{"compound": "amorphous InGaZnO4 cooled from the melt at 3 K/ps", "system": "O atom (neighbours Ga at 1.85 Å (which has 4 O), In at 2.13 Å (6 O), In at 2.25 Å (5 O); 2.73 Å from the defect) at an O vacancy (charge +1; the missing O was bonded to 3 In; nearest metals In at 1.8 Å, In at 2.3 Å, In at 2.4 Å, Ga at 2.9 Å and Ga at 3.5 Å)", "method": "HSE06 on r²SCAN geometries", "remark": "not checked against measurements; a learned potential made the glass; it may ionize in a larger cell; this form is never the stable one in HSE06", "¹⁷O a_iso [MHz]": -82.0, "principal ¹⁷O hyperfine coupling constant of smallest magnitude [MHz]": -72.0, "intermediate-magnitude principal component of the oxygen-17 hyperfine interaction [MHz]": -72.0, "¹⁷O HFC tensor principal value of greatest magnitude [MHz]": -102}